DFT results

DFT (r2SCAN) run on tetragonal V₈Al (I4/mmm), (110) slab, 12.6 Å thick film finished: mean nearest-neighbour distance = 2.508 Å, film thickness (nucleus to nucleus) = 10.56 Å, shortest interatomic contact = 2.444 Å
DFT-PBEsol run on NbNiSi2 (P4/nmm), (100) surface, 8.9 Å film finished: mean nearest-neighbour distance = 2.395 Å, film thickness (nucleus to nucleus) = 7.189 Å, shortest interatomic contact = 2.204 Å
DFT (r2SCAN) run on orthorhombic TiNiGeSi (Pmn2₁), (100) slab, 3.8 Å thick film finished: mean nearest-neighbour distance = 2.401 Å, film thickness (nucleus to nucleus) = 2.442 Å, shortest interatomic contact = 2.318 Å
hybrid DFT (HSE06) run on La2SnO5 (Pbam), (010) surface, 9.7 Å film finished: mean nearest-neighbour distance = 2.193 Å, film thickness (nucleus to nucleus) = 8.341 Å, shortest interatomic contact = 2.044 Å
DFT (r2SCAN) run on monoclinic La₂Ru₂Ga₂C (C2/m), (010) slab, 10.6 Å thick film finished: mean nearest-neighbour distance = 2.285 Å, film thickness (nucleus to nucleus) = 8.546 Å, shortest interatomic contact = 1.822 Å
r2SCAN+D3(BJ) run on rhombohedral AgP₂BiSe₆ (R3̄), ultrathin sheet, 1 layer thick finished: mean nearest-neighbour distance = 2.325 Å, thickness d from the bottommost to the topmost atom = 3.583 Å, unit cell dimension a = 6.662 Å
DFT (r2SCAN) run on Ti2Ga (Cmcm), (001) surface, 11.3 Å film finished: mean nearest-neighbour distance = 2.721 Å, film thickness (nucleus to nucleus) = 9.334 Å, shortest interatomic contact = 2.680 Å
r2SCAN+D3(BJ) run on trigonal VSn₂Se₆ (P3̄1m), ultrathin sheet, 2-layer stack finished: mean nearest-neighbour distance = 2.534 Å, thickness d from the bottommost to the topmost atom = 8.980 Å, average spacing between adjacent layers = 5.975 Å
DFT (r2SCAN) run on monoclinic TaRuSi (P2₁/m), (010) slab, 7.4 Å thick film finished: mean nearest-neighbour distance = 2.437 Å, film thickness (nucleus to nucleus) = 6.150 Å, shortest interatomic contact = 2.303 Å
hybrid DFT (HSE06) run on tetragonal AgCuAl₂Te₄ (I4̄2m), (100) slab, 15.2 Å thick film finished: mean nearest-neighbour distance = 2.591 Å, film thickness (nucleus to nucleus) = 15.67 Å, shortest interatomic contact = 2.424 Å
r2SCAN+D3(BJ) run on monoclinic Sb₆S₂Se₂Te₅ (C2/m), ultrathin sheet, 2-layer stack finished: mean nearest-neighbour distance = 2.847 Å, thickness d from the bottommost to the topmost atom = 17.64 Å, average spacing between adjacent layers = 10.20 Å
HSE06+D3 run on monoclinic InAlCl₆ (C2), ultrathin sheet, 3-layer stack finished: mean nearest-neighbour distance = 2.354 Å, thickness d from the bottommost to the topmost atom = 14.95 Å, average spacing between adjacent layers = 6.101 Å
hybrid DFT (HSE06) run on rhombohedral Ba₂AuP (R3m), (112̄0) slab, 11.4 Å thick film finished: mean nearest-neighbour distance = 3.001 Å, film thickness (nucleus to nucleus) = 9.077 Å, shortest interatomic contact = 2.824 Å
DFT (r2SCAN) run on hexagonal Hf₃AuCu₂Zn₃ (P6̄2m), (101̄0) slab, 12.0 Å thick film finished: mean nearest-neighbour distance = 2.584 Å, film thickness (nucleus to nucleus) = 10.57 Å, shortest interatomic contact = 2.481 Å
DFT-PBEsol run on orthorhombic Pt₃Ni₂Al (Cmmm), (010) slab, 11.6 Å thick film finished: mean nearest-neighbour distance = 2.573 Å, film thickness (nucleus to nucleus) = 9.623 Å, shortest interatomic contact = 2.551 Å
DFT (r2SCAN) run on MgAgF4 (P21/c), (001) surface, 10.8 Å film finished: mean nearest-neighbour distance = 1.970 Å, film thickness (nucleus to nucleus) = 9.885 Å, shortest interatomic contact = 1.899 Å
DFT (r2SCAN) run on trigonal La₃As₂S (P3̄m1), (101̄0) slab, 11.1 Å thick film finished: mean nearest-neighbour distance = 2.893 Å, film thickness (nucleus to nucleus) = 9.701 Å, shortest interatomic contact = 2.820 Å
DFT (r2SCAN) run on monoclinic Y₂Rh₂Zn (C2/c), (100) slab, 14.3 Å thick film finished: mean nearest-neighbour distance = 2.643 Å, film thickness (nucleus to nucleus) = 12.54 Å, shortest interatomic contact = 2.533 Å
DFT (r2SCAN) run on Sc4Ag2CuAl (R-3m), (11-20) surface, 9.5 Å film finished: mean nearest-neighbour distance = 2.768 Å, film thickness (nucleus to nucleus) = 7.528 Å, shortest interatomic contact = 2.671 Å
HSE06+D3 run on TiP2O6F2 (P-3m1), sheet, 3 layers finished: mean nearest-neighbour distance = 1.546 Å, thickness d from the bottommost to the topmost atom = 18.44 Å, average spacing between adjacent layers = 6.156 Å
DFT (r2SCAN) run on orthorhombic ZnSn₄ (Ccce), (010) slab, 11.8 Å thick film finished: mean nearest-neighbour distance = 2.824 Å, film thickness (nucleus to nucleus) = 8.898 Å, shortest interatomic contact = 2.806 Å
DFT-PBEsol run on tetragonal MnFeCoNi (I4̄m2), (100) slab, 6.9 Å thick film (remark: doubtful) finished: mean nearest-neighbour distance = 2.417 Å, film thickness (nucleus to nucleus) = 5.606 Å, shortest interatomic contact = 2.399 Å
DFT (r2SCAN) run on NiSn2 (Pnma), (010) surface, 6.0 Å film finished: mean nearest-neighbour distance = 2.534 Å, film thickness (nucleus to nucleus) = 5.184 Å, shortest interatomic contact = 2.502 Å
DFT (r2SCAN) run on tetragonal Hf₄RuZn₃ (P4/mmm), (110) slab, 11.5 Å thick film finished: mean nearest-neighbour distance = 2.784 Å, film thickness (nucleus to nucleus) = 9.537 Å, shortest interatomic contact = 2.635 Å